DFT results

r2SCAN predicts that trigonal Ti₉Hf₆Rb₂C₁₂O₆ (space group P-31m, trigonal) (face: (1 1 -4)) has a surface energy weighted by Wulff facet area fractions of 0.58 J/m², a percentage area of the main crystallographic form in the equilibrium habit of 69 %, a flatness of the crystal's equilibrium form of 5.15, an elongation of the crystal's equilibrium form of 1, an equilibrium morphology sphericity of 0.57 and an energy of formation of a 5 nm nanocrystal of -1.540 eV atom⁻¹. r2SCAN+rVV10 predicts that In4GeTe3S (space group Pa-3) has a surface energy weighted by Wulff facet area fractions of 0.59 J/m², a percentage area of the main crystallographic form in the equilibrium habit of 30 %, a flatness of the crystal's equilibrium form of 1, an elongation of the crystal's equilibrium form of 1, an equilibrium morphology sphericity of 0.96 and an energy of formation of a 5 nm nanocrystal of -0.292 eV atom⁻¹. r2SCAN+rVV10 predicts that hexagonal Zr₃CsN₄ (space group P6₃/mmc, hexagonal) has a surface energy weighted by Wulff facet area fractions of 0.64 J/m², a percentage area of the main crystallographic form in the equilibrium habit of 72 %, a flatness of the crystal's equilibrium form of 5.04 and an elongation of the crystal's equilibrium form of 1. r2SCAN predicts that trigonal SnPbV₂Ti₇C₈ (space group P3m1, trigonal) has a surface energy weighted by Wulff facet area fractions of 0.64 J/m², a percentage area of the main crystallographic form in the equilibrium habit of 82 %, a flatness of the crystal's equilibrium form of 8.42, an elongation of the crystal's equilibrium form of 1 and an equilibrium morphology sphericity of 0.47. r2SCAN predicts that triclinic MoVAlO₇ (space group P-1, triclinic) has a surface energy weighted by Wulff facet area fractions of 0.42 J/m², a percentage area of the main crystallographic form in the equilibrium habit of 49 %, a flatness of the crystal's equilibrium form of 1.68, an elongation of the crystal's equilibrium form of 1.35, an equilibrium morphology sphericity of 0.80 and an energy of formation of a 5 nm nanocrystal of -2.495 eV atom⁻¹. r2SCAN gives tetragonal ZrSiSe (zirconium silicon selenide) (space group P4/nmm, tetragonal) a surface energy weighted by Wulff facet area fractions of 0.38 J/m², a percentage area of the main crystallographic form in the equilibrium habit of 81 %, a flatness of the crystal's equilibrium form of 8.72, an elongation of the crystal's equilibrium form of 1 and an equilibrium morphology sphericity of 0.48. r2SCAN+U predicts that monoclinic Mn₁₁Na₄O₂₄ (space group C2/m, monoclinic) has a surface energy weighted by Wulff facet area fractions of 0.65 J/m², a percentage area of the main crystallographic form in the equilibrium habit of 62 %, a flatness of the crystal's equilibrium form of 3.52, an elongation of the crystal's equilibrium form of 1.01, an equilibrium morphology sphericity of 0.70 and an energy of formation of a 5 nm nanocrystal of -1.811 eV atom⁻¹. r2SCAN predicts that tetragonal NdSrON (space group P4/nmm, tetragonal) (face: (0 0 1)) has a surface energy weighted by Wulff facet area fractions of 0.70 J/m², a percentage area of the main crystallographic form in the equilibrium habit of 67 %, a flatness of the crystal's equilibrium form of 1, an elongation of the crystal's equilibrium form of 1.01, an equilibrium morphology sphericity of 0.81 and an energy of formation of a 5 nm nanocrystal of -2.099 eV atom⁻¹. r2SCAN predicts that tetragonal Bi₂MgO₆ (magnesium bismuthate) (space group I4/m, tetragonal) (remark: with most of the surface rearranged) has a surface energy weighted by Wulff facet area fractions of 0.68 J/m², a percentage area of the main crystallographic form in the equilibrium habit of 32 %, a flatness of the crystal's equilibrium form of 1, an elongation of the crystal's equilibrium form of 1.63, an equilibrium morphology sphericity of 0.91 and an energy of formation of a 5 nm nanocrystal of -1.215 eV atom⁻¹. r2SCAN gives tetragonal NiBaC₂ (space group P4/nmm, tetragonal) a surface energy weighted by Wulff facet area fractions of 0.57 J/m², a percentage area of the main crystallographic form in the equilibrium habit of 73 %, a flatness of the crystal's equilibrium form of 1, an elongation of the crystal's equilibrium form of 1.9, an equilibrium morphology sphericity of 0.82 and an energy of formation of a 5 nm nanocrystal of -0.017 eV atom⁻¹. PBEsol gives NiAs-type BaO (space group P63/mmc) a surface energy weighted by Wulff facet area fractions of 0.63 J/m², a percentage area of the main crystallographic form in the equilibrium habit of 43 %, a flatness of the crystal's equilibrium form of 1, an elongation of the crystal's equilibrium form of 1, an equilibrium morphology sphericity of 0.96 and an energy of formation of a 5 nm nanocrystal of -2.496 eV atom⁻¹. r2SCAN predicts that LiZr30Ge8N10Te4 (space group P2/m) has a surface energy weighted by Wulff facet area fractions of 0.39 J/m², a percentage area of the main crystallographic form in the equilibrium habit of 85 %, a flatness of the crystal's equilibrium form of 10.52, an elongation of the crystal's equilibrium form of 1.01 and an equilibrium morphology sphericity of 0.43. r2SCAN+rVV10 gives Hg3ZnTe4 (space group P-43m) a surface energy weighted by Wulff facet area fractions of 0.28 J/m², a percentage area of the main crystallographic form in the equilibrium habit of 53 %, a flatness of the crystal's equilibrium form of 1, an elongation of the crystal's equilibrium form of 1, an equilibrium morphology sphericity of 0.92 and an energy of formation of a 5 nm nanocrystal of -0.173 eV atom⁻¹. PBEsol gives monoclinic Cs₂SiSe₃ (space group C2/m, monoclinic) a surface energy weighted by Wulff facet area fractions of 0.13 J/m², a percentage area of the main crystallographic form in the equilibrium habit of 48 %, a flatness of the crystal's equilibrium form of 1.23, an elongation of the crystal's equilibrium form of 1.38, an equilibrium morphology sphericity of 0.87 and an energy of formation of a 5 nm nanocrystal of -0.965 eV atom⁻¹. r2SCAN+rVV10 predicts that orthorhombic Ta₃RhBa₃RbCsO₁₃ (space group Cmcm, orthorhombic) has a surface energy weighted by Wulff facet area fractions of 0.50 J/m², a percentage area of the main crystallographic form in the equilibrium habit of 74 %, a flatness of the crystal's equilibrium form of 5.23, an elongation of the crystal's equilibrium form of 1.01, an equilibrium morphology sphericity of 0.59 and an energy of formation of a 5 nm nanocrystal of -2.836 eV atom⁻¹. r2SCAN+U gives nickel orthosilicate spinel a surface energy weighted by Wulff facet area fractions of 1.78 J/m², a percentage area of the main crystallographic form in the equilibrium habit of 42 %, a flatness of the crystal's equilibrium form of 1, an elongation of the crystal's equilibrium form of 1, an equilibrium morphology sphericity of 0.94 and an energy of formation of a 5 nm nanocrystal of -1.916 eV atom⁻¹. r2SCAN predicts that tetragonal Zn₅Cu₇Ni₁₄RbTe₂ (space group P4mm, tetragonal) has a surface energy weighted by Wulff facet area fractions of 0.67 J/m², a percentage area of the main crystallographic form in the equilibrium habit of 70 %, a flatness of the crystal's equilibrium form of 4.58, an elongation of the crystal's equilibrium form of 1, an equilibrium morphology sphericity of 0.64 and an energy of formation of a 5 nm nanocrystal of -0.029 eV atom⁻¹. r2SCAN gives monoclinic Sr₂PtO₂H₂S₂ (space group C2/m, monoclinic) a surface energy weighted by Wulff facet area fractions of 0.41 J/m², a percentage area of the main crystallographic form in the equilibrium habit of 35 %, a flatness of the crystal's equilibrium form of 1.15, an elongation of the crystal's equilibrium form of 2.06, an equilibrium morphology sphericity of 0.82 and an energy of formation of a 5 nm nanocrystal of -1.620 eV atom⁻¹. r2SCAN gives rhombohedral Sr₄GeO₆ (space group R-3c, rhombohedral) a surface energy weighted by Wulff facet area fractions of 1.00 J/m², a percentage area of the main crystallographic form in the equilibrium habit of 29 %, a flatness of the crystal's equilibrium form of 1, an elongation of the crystal's equilibrium form of 1.21, an equilibrium morphology sphericity of 0.96 and an energy of formation of a 5 nm nanocrystal of -2.624 eV atom⁻¹. r2SCAN gives cubic WV₃ (space group Fm-3m, cubic) (face: (1 0 0)) a surface energy weighted by Wulff facet area fractions of 2.85 J/m², a flatness of the crystal's equilibrium form of 1, an elongation of the crystal's equilibrium form of 1, an equilibrium morphology sphericity of 0.98 and an energy of formation of a 5 nm nanocrystal of 0.259 eV atom⁻¹. r2SCAN gives hexagonal W₂Ti₃Si₃C (space group P6₃/mcm, hexagonal) (face: (0 0 1)) a surface energy weighted by Wulff facet area fractions of 2.37 J/m², a percentage area of the main crystallographic form in the equilibrium habit of 37 %, a flatness of the crystal's equilibrium form of 1, an elongation of the crystal's equilibrium form of 1.01, an equilibrium morphology sphericity of 0.96 and an energy of formation of a 5 nm nanocrystal of -0.429 eV atom⁻¹. r2SCAN gives tetragonal CuPt₄ (space group I4/m, tetragonal) a surface energy weighted by Wulff facet area fractions of 1.77 J/m², a flatness of the crystal's equilibrium form of 1, an elongation of the crystal's equilibrium form of 1.02, an equilibrium morphology sphericity of 0.92 and an energy of formation of a 5 nm nanocrystal of 0.125 eV atom⁻¹. r2SCAN gives MnReO5 (space group I-4) a surface energy weighted by Wulff facet area fractions of 0.18 J/m², a percentage area of the main crystallographic form in the equilibrium habit of 79 %, a flatness of the crystal's equilibrium form of 1.28, an elongation of the crystal's equilibrium form of 1, an equilibrium morphology sphericity of 0.89 and an energy of formation of a 5 nm nanocrystal of -1.773 eV atom⁻¹. r2SCAN+rVV10 gives trigonal Na₅TlC₁₂(BH₄)₂ (space group P-3m1, trigonal) a surface energy weighted by Wulff facet area fractions of 0.46 J/m², a percentage area of the main crystallographic form in the equilibrium habit of 73 %, a flatness of the crystal's equilibrium form of 6.48, an elongation of the crystal's equilibrium form of 1 and an energy of formation of a 5 nm nanocrystal of -0.086 eV atom⁻¹.